Q: What does MACE-MPA-0 (machine-learned potential) give for the CsCl-type BeCo (110) surface (3.6 Å thick film)?
A: The surface energy is 2.72 J/m².

Q: What does PW91 give for phosphorus substituting for selenium in HgMgSeTe [R3m, No. 160] (sublattice concentration 1/7) (remark: doubtful: it includes the strain energy of another functional's geometry)?
A: The substitution energy is 1.90 eV.

Task: estimate the PBE result for the (110) surface of MoGeSi [I4mm] (7.0 Å film).
Answer: mean distance to the nearest neighbour 2.581 Å, distance between the film's outermost nuclei 4.909 Å and shortest distance between two atoms 2.526 Å

Task: estimate the PET-MAD-S 1.6+D3(BJ) (machine-learned potential) result for a sheet of WSeTe [P-3m1] (2 layers).
Answer: cleavage energy 0.44 J/m²